According to r2SCAN meta-GGA, Ba4SnGeBi4 [Cm, no. 8] (biaxially strained by -1.2% in the (010) plane) has a first-shell Bi bond distance (max.) of 2.994 Å and an ε_⊥ (normal to the (010) plane) of 0.874 %.